According to HSE06, AgIn2Te3I(010) (Cm, no. 8) (slab thickness = 8.9 Å) has an EA of 4.04 eV.

According to r2SCAN, Ru10CuRh5Pt4 (Cm, no. 8) (middle impurity pair) has an electronic DOS in a window of about ±0.4 eV centered on the Fermi energy of 1.093 states/eV per atom.

According to LDA, a substitutional germanium impurity at the oxygen site (GeO) (site 1 of 3) in alpha-MoO3 (x_Ge = 8.33%) (remark: doubtful) has a calculated maximum gap around the Fermi energy of 1.371 eV. Experiment gives undoped MoO3 (Pnma) a band gap of 2.9 eV (crystalline).

According to r2SCAN+D3(BJ)-ATM, a substitutional tantalum impurity at the zinc site (TaZn) (site 2 of 8) in ZnS (P3m1, no. 156) (site fraction 1/24) has an energy of substitution of 3.46 eV.